DFT results

1. methylated amorphous SiO2 with 2.8 × 10¹⁴ Si-CH3/cm² and 1.4 × 10¹⁴ OH/cm² (SiOCH model), reaction O-[C3H9Si]* + TiI4 → O-TiI3* + [C3H9Si]I at a full inhibitor layer of (dimethylamino)trimethylsilane (bound by SiMe3(NMe2) + H* → SiC3H9* + C2H7N; 0.7 per nm²), 1.45 nm² supercell: r²SCAN+rVV10 (remark: one patch of a glass that a learned potential made; the slab may have a lower form) Bader charge of the reacting O atom at the transition state -1.55 e, Bader charge of the reacting Si atom at the transition state 2.77 e, Bader charge of the reacting Ti atom at the transition state 1.80 e, Bader charge of the reacting I atom at the transition state -0.46 e